{"compound": "bare W(110) surface", "system": "reaction MoOCl4 → MoOCl3* + Cl* at a full inhibitor layer of aniline (bound by aniline → C6H6N* + ½ H2; 2.7 per nm²), simulation cell cross-section 1.48 nm²", "method": "r²SCAN+rVV10", "q_Bader of the reacting Mo atom at the transition state [e]": 1.86, "q_Bader of the reacting Cl atom at the transition state [e]": -0.64}